Calculated properties

r2SCAN+U run on cuprous ferrite [No. 161] finished: computed direct band gap = 1.70 eV